Relaxed structures from a DFT study of B at the coincidence interface of Rh(111) with β-Si3N4(0001)

They can include metastable forms and reference structures, such as a clean host or a free molecule. Learned potentials proposed many of the starting structures, and made any amorphous part.

A slab (BN96Rh125Si72), relaxed in r2SCAN with the first 67 atoms held:
294
Lattice="13.4368 0 0 -6.7184 11.6366 0 0 0 34" pbc="T T F"
N 11.208 1.063 15.329
N 2.041 1.396 15.323
N 6.912 1.42 15.329
N 4.489 4.951 15.323
N 0.187 5.293 15.323
N 8.804 5.268 15.328
N -2.246 8.872 15.328
N 6.876 9.137 15.328
N 2.033 9.157 15.329
Si 5.164 1.599 15.392
Si -1.199 2.487 15.392
Si 9.484 3.669 15.429
Si -1.53 5.523 15.445
Si 5.546 6.323 15.445
Si 2.751 7.554 15.392
Si 5.152 9.348 15.429
Si -1.201 10.26 15.429
Si -4.018 11.432 15.445
N -2.229 3.907 15.501
N 4.496 7.736 15.501
N -2.269 11.634 15.501
N 2.239 3.88 16.629
N 8.957 0.001 16.717
Si 1.521 2.249 16.732
N -0.155 2.424 16.71
N 4.697 2.535 16.71
Si 4.01 4.074 16.732
Si 1.185 5.317 16.732
N 2.175 6.682 16.71
N -4.48 7.759 16.713
Si 10.708 0.245 16.761
Si 7.87 1.396 16.761
N 9.006 2.753 16.848
Si 8.342 6.039 16.802
N 6.59 6.101 16.846
N -1.86 6.539 16.846
Si -2.683 8.087 16.802
Si 7.775 9.151 16.802
Si 1.574 9.999 16.761
N 4.597 10.22 16.848
N -0.169 10.304 16.848
N -4.733 10.638 16.846
Rh 6.217 4.757 18.527
Rh -0.51 6.887 18.527
Rh -5.709 11.633 18.527
Rh 10.272 2.327 18.563
Rh 8.904 4.658 18.646
Rh -1.767 9.263 18.646
Rh 3.595 9.336 18.563
Rh 6.298 9.356 18.646
Rh -0.433 11.614 18.563
Rh -0.466 2.344 18.696
Rh 4.921 2.306 18.696
Rh 2.261 6.99 18.696
Rh 3.647 0.03 18.823
Rh 8.957 0.001 18.842
Rh 11.728 0.05 18.779
Rh 7.529 2.376 18.779
Rh -1.799 4.586 18.823
Rh -3.114 6.835 18.813
Rh 4.869 7.025 18.823
Rh 7.474 7.038 18.813
Rh 0.896 9.214 18.779
Rh -4.362 9.404 18.813
Rh 2.267 2.317 18.878
Rh 0.871 4.637 18.878
Rh 3.578 4.686 18.878
N 4.478 -0.001 6.502
N -2.242 3.881 6.502
N 4.48 7.76 6.502
N 11.189 1.04 6.701
N 2.023 1.425 6.703
N 6.942 1.415 6.701
N 4.473 4.921 6.703
N 0.22 5.295 6.703
N 8.74 5.308 6.708
N -2.248 8.797 6.708
N 2.022 9.186 6.701
N 6.943 9.173 6.708
Si 5.361 1.446 6.944
Si 12.007 2.394 6.944
Si 2.786 7.801 6.943
Si 2.787 0.04 6.952
Si 9.503 3.922 6.95
Si -1.36 5.325 6.952
Si 5.29 6.274 6.952
Si 5.361 9.204 6.951
Si -1.43 10.15 6.95
N 8.957 0.001 8.095
Si 10.698 0.184 8.064
Si 7.929 1.417 8.064
Si 1.528 2.28 8.065
N 2.239 3.88 8.096
Si 3.98 4.064 8.065
Si 1.209 5.296 8.064
Si 8.245 6.16 8.071
N -4.48 7.759 8.103
Si -2.739 7.942 8.071
Si 7.929 9.175 8.071
Si 1.527 10.039 8.064
N 4.666 2.42 8.159
N -0.239 2.508 8.159
N 9.008 2.833 8.166
N -2.054 6.299 8.169
N 6.48 6.388 8.169
N 2.29 6.712 8.159
N 4.666 10.178 8.166
N -0.239 10.266 8.166
N -4.428 10.59 8.169
N 4.478 0.001 9.572
N 11.226 0.994 9.583
N 1.965 1.417 9.584
N 6.963 1.469 9.583
Si 5.214 1.614 9.627
Si -1.211 2.437 9.627
Si 9.432 3.711 9.637
N -2.241 3.88 9.572
N 4.508 4.875 9.584
N 0.243 5.348 9.584
N 8.683 5.297 9.59
Si -1.506 5.494 9.639
Si 5.509 6.316 9.639
Si 2.714 7.59 9.627
N 4.479 7.759 9.572
N -2.211 8.752 9.59
N 1.964 9.177 9.583
N 6.962 9.227 9.59
Si 5.214 9.372 9.637
Si -1.211 10.194 9.637
Si -4.005 11.467 9.64
N 8.957 0.001 11.034
Si 10.702 0.186 11.025
Si 7.925 1.42 11.025
Si 1.527 2.274 11.025
N 2.239 3.88 11.037
Si 3.985 4.066 11.025
Si 1.204 5.299 11.025
Si 8.246 6.154 11.033
N -4.48 7.759 11.044
Si -2.735 7.946 11.033
Si 7.923 9.177 11.033
Si 1.526 10.034 11.025
N -0.227 2.454 11.05
N 4.707 2.458 11.05
N 8.956 2.85 11.064
N -2.012 6.338 11.067
N 6.493 6.333 11.067
N 2.237 6.729 11.05
N -0.227 10.213 11.064
N 4.706 10.215 11.064
N -4.483 10.606 11.067
N 4.475 -0.001 12.518
N 11.214 1.024 12.472
N 1.995 1.408 12.472
N 6.943 1.444 12.472
Si 5.189 1.607 12.495
Si -1.205 2.461 12.495
Si 9.451 3.693 12.513
N -2.24 3.884 12.518
N 4.502 4.905 12.472
N 0.22 5.327 12.472
N 8.719 5.291 12.48
Si -1.53 5.494 12.521
Si 5.521 6.337 12.521
Si 2.732 7.572 12.495
N 4.481 7.757 12.518
N -2.223 8.787 12.48
N 1.996 9.172 12.472
N 6.939 9.199 12.48
Si 5.189 9.364 12.513
Si -1.205 10.22 12.513
Si -3.993 11.446 12.521
N 8.957 0.001 13.94
Si 10.706 0.185 13.911
Si 7.924 1.424 13.911
Si 1.523 2.269 13.908
N -0.227 2.453 13.924
N 4.707 2.458 13.924
N 2.239 3.88 13.927
Si 3.992 4.066 13.908
Si 1.202 5.305 13.908
Si 8.258 6.146 13.924
N 2.236 6.729 13.924
N -4.48 7.759 13.947
Si -2.733 7.96 13.924
Si 7.91 9.171 13.924
Si 1.524 10.032 13.911
N 8.962 2.843 13.956
N 6.509 6.32 13.964
N -2.008 6.358 13.964
N -0.225 10.221 13.956
N 4.698 10.213 13.956
N -4.502 10.599 13.964
Rh 11.618 1.544 20.848
Rh 2.248 8.555 20.849
Rh 0.89 1.528 20.925
Rh 6.286 1.526 20.85
Rh 4.948 3.884 20.92
Rh 0.877 6.216 20.924
Rh 8.922 6.184 20.914
Rh -3.103 8.507 20.913
Rh 4.914 8.552 20.949
Rh 7.617 8.57 20.906
Rh 3.632 1.541 20.978
Rh 8.952 1.555 20.958
Rh -0.478 3.837 20.982
Rh 2.237 3.874 21.035
Rh 7.598 3.889 20.964
Rh 10.287 3.851 20.95
Rh -1.782 6.181 20.963
Rh 3.56 6.246 20.981
Rh 6.248 6.204 20.963
Rh -0.453 8.507 20.963
Rh 0.889 10.848 20.957
Rh -4.468 10.876 20.962
Rh -1.766 10.855 20.953
Rh 3.591 10.857 20.96
Rh 6.292 10.865 20.966
Rh -0.443 0.767 23.128
Rh 2.245 0.768 23.144
Rh 4.941 0.772 23.141
Rh 7.616 0.774 23.127
Rh 10.304 0.767 23.129
Rh 6.265 3.104 23.134
Rh 8.948 3.104 23.144
Rh 11.638 3.082 23.144
Rh 4.927 5.429 23.14
Rh 10.283 5.417 23.122
Rh -1.796 7.737 23.145
Rh 0.892 7.746 23.134
Rh 3.577 7.772 23.134
Rh 6.269 7.768 23.129
Rh 8.955 7.753 23.093
Rh -3.122 10.074 23.129
Rh -0.449 10.066 23.145
Rh 2.234 10.078 23.13
Rh 4.938 10.085 23.143
Rh 0.887 3.096 23.17
Rh 3.586 3.091 23.168
Rh -0.452 5.421 23.153
Rh 2.246 5.434 23.17
Rh 7.595 5.434 23.15
Rh -5.807 10.09 23.155
Rh 0.891 0 25.329
Rh -0.451 2.321 25.313
Rh 2.235 2.324 25.34
Rh 4.931 2.317 25.313
Rh 7.611 2.315 25.319
Rh 10.298 2.319 25.305
Rh -1.795 4.648 25.322
Rh 6.267 4.642 25.32
Rh 8.955 4.648 25.314
Rh 3.575 4.654 25.337
Rh -3.141 6.97 25.299
Rh -0.446 6.969 25.326
Rh 2.243 6.978 25.314
Rh 4.923 6.981 25.326
Rh 7.614 6.986 25.293
Rh -4.471 9.299 25.295
Rh -1.788 9.298 25.317
Rh 0.9 9.298 25.324
Rh 3.582 9.308 25.302
Rh 6.271 9.306 25.316
Rh -3.129 11.628 25.323
Rh -0.443 11.627 25.302
Rh 2.24 11.629 25.31
Rh 4.925 11.635 25.323
Rh 0.895 4.644 25.353
Rh 0.893 1.512 27.474
Rh 3.599 1.523 27.486
Rh 6.278 1.538 27.468
Rh 8.949 1.539 27.467
Rh 11.629 1.529 27.479
Rh -0.548 3.822 27.54
Rh 2.332 3.823 27.55
Rh 4.955 3.876 27.484
Rh 7.613 3.874 27.475
Rh 10.272 3.877 27.483
Rh -1.825 6.221 27.457
Rh 3.62 6.226 27.477
Rh 6.284 6.202 27.458
Rh 8.946 6.206 27.458
Rh 0.898 6.299 27.534
Rh -3.145 8.533 27.459
Rh -0.462 8.545 27.483
Rh 2.258 8.548 27.478
Rh 4.935 8.537 27.474
Rh 7.617 8.529 27.459
Rh -4.479 10.847 27.461
Rh 6.269 10.848 27.477
Rh -1.789 10.852 27.475
Rh 0.9 10.862 27.467
Rh 3.58 10.859 27.471
B 0.89 4.64 28.588

A slab (BN96Rh125Si72), relaxed in r2SCAN with the first 67 atoms held:
294
Lattice="13.4368 0 0 -6.7184 11.6366 0 0 0 34" pbc="T T F"
N 11.208 1.063 15.329
N 2.041 1.396 15.323
N 6.912 1.42 15.329
N 4.489 4.951 15.323
N 0.187 5.293 15.323
N 8.804 5.268 15.328
N -2.246 8.872 15.328
N 6.876 9.137 15.328
N 2.033 9.157 15.329
Si 5.164 1.599 15.392
Si -1.199 2.487 15.392
Si 9.484 3.669 15.429
Si -1.53 5.523 15.445
Si 5.546 6.323 15.445
Si 2.751 7.554 15.392
Si 5.152 9.348 15.429
Si -1.201 10.26 15.429
Si -4.018 11.432 15.445
N -2.229 3.907 15.501
N 4.496 7.736 15.501
N -2.269 11.634 15.501
N 2.239 3.88 16.629
N 8.957 0.001 16.717
Si 1.521 2.249 16.732
N -0.155 2.424 16.71
N 4.697 2.535 16.71
Si 4.01 4.074 16.732
Si 1.185 5.317 16.732
N 2.175 6.682 16.71
N -4.48 7.759 16.713
Si 10.708 0.245 16.761
Si 7.87 1.396 16.761
N 9.006 2.753 16.848
Si 8.342 6.039 16.802
N 6.59 6.101 16.846
N -1.86 6.539 16.846
Si -2.683 8.087 16.802
Si 7.775 9.151 16.802
Si 1.574 9.999 16.761
N 4.597 10.22 16.848
N -0.169 10.304 16.848
N -4.733 10.638 16.846
Rh 6.217 4.757 18.527
Rh -0.51 6.887 18.527
Rh -5.709 11.633 18.527
Rh 10.272 2.327 18.563
Rh 8.904 4.658 18.646
Rh -1.767 9.263 18.646
Rh 3.595 9.336 18.563
Rh 6.298 9.356 18.646
Rh -0.433 11.614 18.563
Rh -0.466 2.344 18.696
Rh 4.921 2.306 18.696
Rh 2.261 6.99 18.696
Rh 3.647 0.03 18.823
Rh 8.957 0.001 18.842
Rh 11.728 0.05 18.779
Rh 7.529 2.376 18.779
Rh -1.799 4.586 18.823
Rh -3.114 6.835 18.813
Rh 4.869 7.025 18.823
Rh 7.474 7.038 18.813
Rh 0.896 9.214 18.779
Rh -4.362 9.404 18.813
Rh 2.267 2.317 18.878
Rh 0.871 4.637 18.878
Rh 3.578 4.686 18.878
N 4.478 -0.001 6.502
N 11.195 3.881 6.502
N 4.48 7.76 6.502
N 11.189 1.039 6.701
N 2.023 1.425 6.703
N 6.942 1.415 6.701
N 4.473 4.921 6.703
N 0.22 5.295 6.703
N 8.74 5.308 6.708
N -2.248 8.796 6.708
N 2.022 9.186 6.701
N 6.943 9.172 6.708
Si 5.36 1.446 6.944
Si 12.006 2.394 6.944
Si 2.786 7.801 6.944
Si 2.787 0.04 6.952
Si 9.504 3.922 6.95
Si -1.36 5.325 6.952
Si 5.29 6.274 6.952
Si 5.361 9.204 6.951
Si -1.43 10.15 6.95
N 8.957 0.001 8.095
Si 10.698 0.184 8.065
Si 7.929 1.417 8.064
Si 1.528 2.28 8.065
N 2.239 3.88 8.096
Si 3.98 4.064 8.065
Si 1.209 5.296 8.065
Si 8.245 6.16 8.071
N -4.48 7.759 8.104
Si -2.739 7.942 8.071
Si 7.929 9.175 8.071
Si 1.527 10.039 8.065
N 4.666 2.42 8.159
N -0.239 2.508 8.159
N 9.008 2.833 8.166
N -2.054 6.299 8.169
N 6.48 6.388 8.17
N 2.29 6.712 8.159
N 4.666 10.178 8.166
N -0.239 10.266 8.166
N -4.428 10.589 8.17
N 4.478 0.001 9.573
N 11.226 0.994 9.583
N 1.965 1.417 9.585
N 6.963 1.469 9.583
Si 5.214 1.614 9.627
Si -1.211 2.436 9.627
Si 9.432 3.71 9.637
N -2.241 3.88 9.572
N 4.508 4.875 9.585
N 0.243 5.348 9.585
N 8.683 5.297 9.59
Si -1.506 5.494 9.64
Si 5.509 6.316 9.64
Si 2.714 7.59 9.627
N 4.479 7.759 9.573
N -2.211 8.752 9.59
N 1.964 9.177 9.583
N 6.962 9.227 9.59
Si 5.214 9.372 9.637
Si -1.211 10.194 9.637
Si -4.005 11.467 9.64
N 8.957 0.001 11.034
Si 10.702 0.186 11.025
Si 7.925 1.42 11.025
Si 1.527 2.274 11.025
N 2.239 3.88 11.037
Si 3.985 4.066 11.026
Si 1.204 5.299 11.025
Si 8.246 6.154 11.033
N -4.48 7.759 11.044
Si -2.735 7.946 11.033
Si 7.923 9.177 11.033
Si 1.526 10.034 11.025
N -0.227 2.454 11.051
N 4.707 2.458 11.051
N 8.956 2.849 11.064
N -2.013 6.338 11.068
N 6.493 6.333 11.068
N 2.237 6.728 11.051
N -0.228 10.213 11.064
N 4.706 10.214 11.064
N -4.483 10.606 11.068
N 4.475 -0.001 12.518
N 11.214 1.024 12.472
N 1.995 1.408 12.473
N 6.943 1.444 12.472
Si 5.189 1.607 12.495
Si -1.205 2.461 12.495
Si 9.451 3.693 12.513
N -2.24 3.884 12.518
N 4.502 4.904 12.473
N 0.22 5.327 12.473
N 8.719 5.291 12.48
Si -1.53 5.494 12.521
Si 5.521 6.337 12.521
Si 2.732 7.572 12.495
N 4.481 7.757 12.518
N -2.223 8.787 12.48
N 1.996 9.172 12.472
N 6.939 9.199 12.48
Si 5.189 9.364 12.513
Si -1.205 10.22 12.513
Si -3.993 11.446 12.521
N 8.957 0.001 13.94
Si 10.706 0.185 13.911
Si 7.924 1.424 13.911
Si 1.523 2.269 13.908
N -0.227 2.453 13.924
N 4.707 2.458 13.925
N 2.239 3.88 13.927
Si 3.992 4.066 13.908
Si 1.202 5.305 13.908
Si 8.258 6.146 13.924
N 2.236 6.729 13.924
N -4.48 7.759 13.948
Si -2.733 7.96 13.924
Si 7.91 9.171 13.924
Si 1.524 10.032 13.911
N 8.962 2.843 13.956
N 6.509 6.32 13.964
N -2.009 6.358 13.964
N -0.225 10.221 13.956
N 4.697 10.213 13.956
N -4.502 10.599 13.964
Rh 11.612 1.543 20.849
Rh 0.885 1.521 20.921
Rh 6.29 1.525 20.851
Rh 4.95 3.886 20.918
Rh 0.875 6.221 20.922
Rh 8.921 6.186 20.913
Rh -3.104 8.507 20.913
Rh 2.248 8.556 20.852
Rh 4.915 8.555 20.949
Rh 7.616 8.568 20.912
Rh 3.634 1.537 20.974
Rh 8.952 1.554 20.959
Rh -0.482 3.837 20.976
Rh 2.237 3.878 21.03
Rh 7.599 3.891 20.962
Rh 10.284 3.852 20.951
Rh -1.787 6.184 20.962
Rh 6.251 6.206 20.964
Rh 3.566 6.253 20.98
Rh -0.453 8.509 20.965
Rh 0.891 10.847 20.963
Rh -4.468 10.871 20.96
Rh -1.763 10.85 20.954
Rh 3.589 10.855 20.966
Rh 6.286 10.857 20.968
Rh -0.433 0.777 23.115
Rh 2.243 0.774 23.143
Rh 4.934 0.778 23.123
Rh 7.613 0.774 23.132
Rh 10.304 0.766 23.131
Rh 6.266 3.106 23.132
Rh 8.947 3.103 23.144
Rh 11.636 3.084 23.141
Rh -0.45 5.419 23.147
Rh 4.92 5.428 23.147
Rh 10.288 5.416 23.129
Rh 0.89 7.745 23.139
Rh 3.571 7.767 23.145
Rh 6.266 7.769 23.13
Rh 8.957 7.752 23.091
Rh -3.123 10.074 23.13
Rh 2.233 10.077 23.145
Rh 0.885 3.099 23.162
Rh 3.585 3.09 23.161
Rh 2.242 5.422 23.152
Rh 7.595 5.434 23.151
Rh -1.79 7.734 23.153
Rh -5.807 10.091 23.154
Rh -0.45 10.068 23.15
Rh 4.936 10.086 23.151
Rh 0.889 0 25.318
Rh 11.649 0.003 25.308
Rh -0.458 2.317 25.307
Rh 2.241 2.321 25.331
Rh 4.933 2.314 25.307
Rh 7.611 2.311 25.326
Rh 10.292 2.312 25.307
Rh -1.798 4.643 25.32
Rh 0.894 4.646 25.335
Rh 6.266 4.642 25.319
Rh 8.953 4.647 25.314
Rh 3.578 4.65 25.333
Rh -3.143 6.972 25.294
Rh -0.441 6.979 25.327
Rh 2.241 6.981 25.297
Rh 4.92 6.986 25.327
Rh 7.612 6.986 25.293
Rh -4.472 9.299 25.295
Rh -1.785 9.301 25.323
Rh 0.903 9.305 25.339
Rh 3.58 9.313 25.324
Rh 6.266 9.306 25.323
Rh -3.128 11.628 25.319
Rh -0.45 11.631 25.289
Rh 2.239 11.624 25.328
Rh 0.9 1.549 27.471
Rh 3.58 1.545 27.475
Rh 6.264 1.549 27.468
Rh 8.955 1.577 27.478
Rh 11.645 1.558 27.468
Rh -0.453 3.87 27.48
Rh 2.238 3.871 27.487
Rh 4.923 3.873 27.473
Rh 7.609 3.881 27.474
Rh 10.299 3.881 27.471
Rh -1.797 6.198 27.457
Rh 0.888 6.197 27.47
Rh 3.588 6.2 27.474
Rh 6.275 6.195 27.457
Rh 8.955 6.202 27.454
Rh -3.148 8.527 27.459
Rh -0.483 8.507 27.491
Rh 4.96 8.512 27.487
Rh 7.625 8.527 27.459
Rh -4.483 10.86 27.457
Rh -1.804 10.854 27.476
Rh 6.284 10.859 27.477
Rh 2.24 8.454 27.581
Rh 0.82 10.892 27.568
Rh 3.662 10.896 27.572
B 2.243 10.1 28.66

A slab (BN96Rh125Si72), relaxed in r2SCAN with the first 67 atoms held:
294
Lattice="13.4368 0 0 -6.7184 11.6366 0 0 0 34" pbc="T T F"
N 11.208 1.063 15.329
N 2.041 1.396 15.323
N 6.912 1.42 15.329
N 4.489 4.951 15.323
N 0.187 5.293 15.323
N 8.804 5.268 15.328
N -2.246 8.872 15.328
N 6.876 9.137 15.328
N 2.033 9.157 15.329
Si 5.164 1.599 15.392
Si -1.199 2.487 15.392
Si 9.484 3.669 15.429
Si -1.53 5.523 15.445
Si 5.546 6.323 15.445
Si 2.751 7.554 15.392
Si 5.152 9.348 15.429
Si -1.201 10.26 15.429
Si -4.018 11.432 15.445
N -2.229 3.907 15.501
N 4.496 7.736 15.501
N -2.269 11.634 15.501
N 2.239 3.88 16.629
N 8.957 0.001 16.717
Si 1.521 2.249 16.732
N -0.155 2.424 16.71
N 4.697 2.535 16.71
Si 4.01 4.074 16.732
Si 1.185 5.317 16.732
N 2.175 6.682 16.71
N -4.48 7.759 16.713
Si 10.708 0.245 16.761
Si 7.87 1.396 16.761
N 9.006 2.753 16.848
Si 8.342 6.039 16.802
N 6.59 6.101 16.846
N -1.86 6.539 16.846
Si -2.683 8.087 16.802
Si 7.775 9.151 16.802
Si 1.574 9.999 16.761
N 4.597 10.22 16.848
N -0.169 10.304 16.848
N -4.733 10.638 16.846
Rh 6.217 4.757 18.527
Rh -0.51 6.887 18.527
Rh -5.709 11.633 18.527
Rh 10.272 2.327 18.563
Rh 8.904 4.658 18.646
Rh -1.767 9.263 18.646
Rh 3.595 9.336 18.563
Rh 6.298 9.356 18.646
Rh -0.433 11.614 18.563
Rh -0.466 2.344 18.696
Rh 4.921 2.306 18.696
Rh 2.261 6.99 18.696
Rh 3.647 0.03 18.823
Rh 8.957 0.001 18.842
Rh 11.728 0.05 18.779
Rh 7.529 2.376 18.779
Rh -1.799 4.586 18.823
Rh -3.114 6.835 18.813
Rh 4.869 7.025 18.823
Rh 7.474 7.038 18.813
Rh 0.896 9.214 18.779
Rh -4.362 9.404 18.813
Rh 2.267 2.317 18.878
Rh 0.871 4.637 18.878
Rh 3.578 4.686 18.878
B 12.187 1.549 6.122
N 4.489 0.02 6.5
N -2.301 4.105 6.512
N 4.477 7.751 6.5
N 11.363 0.71 6.614
N 2.034 1.423 6.736
N 6.963 1.419 6.686
N 4.491 4.921 6.697
N 8.636 5.318 6.712
Si -1.551 5.718 6.688
N -2.291 8.848 6.728
N 2.021 9.177 6.692
N 6.933 9.198 6.714
Si -0.753 3.333 6.789
N 0.032 4.929 6.811
Si 5.383 1.458 6.936
Si 2.783 7.789 6.932
Si 2.802 0.037 6.97
Si 9.51 3.992 6.957
Si 5.304 6.275 6.955
Si 5.353 9.196 6.96
Si -1.426 10.175 6.955
Si 7.953 1.438 8.049
N 8.973 0.004 8.058
Si 10.709 0.117 8.071
Si 1.585 2.252 8.132
N 9.053 2.834 8.138
N 2.286 3.861 8.094
Si 4.019 4.065 8.065
Si 1.201 5.204 8.11
Si 8.227 6.177 8.082
N 2.208 6.686 8.111
N 8.939 7.779 8.121
Si -2.764 8.004 8.113
Si 7.913 9.188 8.085
Si 1.526 10.04 8.053
N 4.693 2.426 8.155
N -0.14 2.602 8.241
N -1.986 6.432 8.199
N 6.464 6.415 8.19
N 4.639 10.123 8.197
N -0.231 10.272 8.167
N -4.427 10.592 8.187
N 11.248 0.993 9.528
N 4.495 0.013 9.57
N 1.999 1.402 9.623
N 6.983 1.478 9.569
Si 5.234 1.622 9.626
Si -1.201 2.46 9.587
Si 9.453 3.715 9.623
N -2.231 3.905 9.553
N 4.511 4.869 9.587
N 0.248 5.341 9.589
N 8.686 5.301 9.587
Si -1.502 5.518 9.607
Si 2.674 7.573 9.611
N 4.441 7.734 9.569
N -2.236 8.807 9.62
N 1.952 9.172 9.569
N 6.947 9.223 9.603
Si -1.201 10.211 9.646
Si 5.497 6.314 9.651
Si 5.198 9.339 9.657
Si -3.982 11.453 9.66
N 8.97 0.003 11.007
Si 10.716 0.191 11.002
Si 7.939 1.425 11.017
Si 1.514 2.268 11.044
N -0.239 2.442 11.046
N 4.72 2.461 11.047
N 2.235 3.874 11.035
Si 3.984 4.061 11.029
Si 1.2 5.292 11.037
Si 8.248 6.153 11.034
N 2.222 6.726 11.045
N -4.479 7.758 11.048
Si -2.732 7.953 11.044
Si 7.921 9.173 11.041
Si 1.533 10.037 11.021
N 8.972 2.851 11.051
N 6.491 6.336 11.069
N -1.999 6.35 11.058
N -0.218 10.222 11.068
N 4.701 10.211 11.065
N -4.479 10.599 11.079
N 4.478 0.001 12.514
N 11.213 1.023 12.457
N 1.992 1.406 12.482
N 6.952 1.445 12.463
Si 5.196 1.608 12.494
Si -1.206 2.462 12.489
Si 9.455 3.694 12.508
N -2.24 3.887 12.512
N 4.497 4.906 12.471
N 0.218 5.322 12.475
N 8.718 5.289 12.478
Si -1.532 5.497 12.513
Si 5.52 6.337 12.524
Si 2.731 7.572 12.491
N 4.481 7.757 12.511
N -2.22 8.79 12.488
N 1.999 9.174 12.466
N 6.937 9.199 12.484
Si 5.188 9.366 12.519
Si -1.202 10.221 12.517
Si -3.992 11.445 12.529
N 8.958 0.002 13.931
Si 10.706 0.188 13.906
Si 7.925 1.425 13.91
Si 1.519 2.27 13.915
N -0.23 2.453 13.921
N 4.711 2.459 13.921
N 2.238 3.88 13.924
Si 3.991 4.066 13.911
Si 1.201 5.304 13.911
Si 8.259 6.145 13.925
N 2.235 6.73 13.919
N -4.479 7.758 13.945
Si -2.732 7.959 13.928
Si 7.911 9.169 13.928
Si 1.526 10.032 13.911
N 8.964 2.843 13.951
N 6.508 6.319 13.963
N -2.008 6.357 13.961
N -0.222 10.223 13.957
N 4.697 10.215 13.956
N -4.5 10.597 13.967
Rh 11.618 1.544 20.849
Rh 2.249 8.556 20.85
Rh 0.89 1.524 20.922
Rh 6.286 1.526 20.85
Rh 4.947 3.885 20.922
Rh 0.877 6.217 20.921
Rh 8.921 6.185 20.914
Rh -3.104 8.508 20.913
Rh 4.916 8.554 20.949
Rh 7.617 8.569 20.913
Rh 3.631 1.54 20.979
Rh 8.952 1.555 20.959
Rh -0.479 3.837 20.98
Rh 2.238 3.872 21.032
Rh 7.598 3.89 20.963
Rh 10.287 3.852 20.952
Rh -1.786 6.183 20.963
Rh 3.565 6.249 20.98
Rh 6.25 6.205 20.964
Rh -0.454 8.508 20.964
Rh 0.889 10.849 20.958
Rh -4.467 10.873 20.963
Rh -1.767 10.855 20.953
Rh 3.593 10.857 20.961
Rh 6.292 10.863 20.966
Rh -0.441 0.771 23.133
Rh 2.244 0.773 23.149
Rh 4.942 0.772 23.14
Rh 7.616 0.774 23.129
Rh 10.303 0.767 23.128
Rh 6.266 3.104 23.133
Rh 8.947 3.104 23.143
Rh 11.637 3.082 23.143
Rh -0.449 5.419 23.149
Rh 4.921 5.428 23.148
Rh 10.289 5.416 23.131
Rh 0.89 7.746 23.134
Rh 3.574 7.767 23.14
Rh 6.268 7.768 23.129
Rh 8.957 7.752 23.093
Rh -3.122 10.073 23.132
Rh -0.45 10.067 23.144
Rh 2.234 10.079 23.129
Rh 4.938 10.086 23.145
Rh 0.886 3.099 23.166
Rh 3.585 3.09 23.167
Rh 2.244 5.433 23.165
Rh 7.595 5.434 23.152
Rh -1.791 7.733 23.152
Rh -5.806 10.09 23.155
Rh -0.458 2.318 25.312
Rh 2.241 2.32 25.338
Rh 4.934 2.315 25.312
Rh 7.611 2.316 25.323
Rh 10.294 2.318 25.304
Rh -1.798 4.643 25.324
Rh 0.894 4.646 25.338
Rh 3.58 4.65 25.336
Rh 6.268 4.643 25.323
Rh 8.953 4.648 25.319
Rh -3.144 6.972 25.298
Rh -0.443 6.976 25.323
Rh 2.241 6.986 25.311
Rh 4.925 6.983 25.324
Rh 7.614 6.985 25.297
Rh -4.472 9.298 25.3
Rh -1.789 9.299 25.32
Rh 0.9 9.303 25.323
Rh 3.584 9.31 25.304
Rh 6.272 9.305 25.32
Rh -5.828 11.634 25.324
Rh -3.129 11.627 25.324
Rh -0.444 11.627 25.304
Rh 2.239 11.629 25.312
Rh 4.924 11.635 25.324
Rh 0.894 1.547 27.476
Rh 3.587 1.544 27.479
Rh 6.271 1.543 27.471
Rh 8.954 1.544 27.47
Rh 11.64 1.55 27.471
Rh -0.455 3.873 27.481
Rh 2.239 3.876 27.492
Rh 4.926 3.875 27.475
Rh 7.612 3.877 27.478
Rh 10.298 3.877 27.475
Rh -1.791 6.205 27.46
Rh 0.896 6.205 27.474
Rh 3.584 6.208 27.479
Rh 6.272 6.202 27.46
Rh 8.956 6.206 27.46
Rh -3.139 8.528 27.462
Rh -0.449 8.528 27.479
Rh 2.243 8.532 27.471
Rh 4.927 8.532 27.475
Rh 7.617 8.528 27.463
Rh -4.483 10.858 27.462
Rh -1.791 10.856 27.476
Rh 0.899 10.857 27.471
Rh 3.581 10.862 27.472
Rh 6.271 10.859 27.478
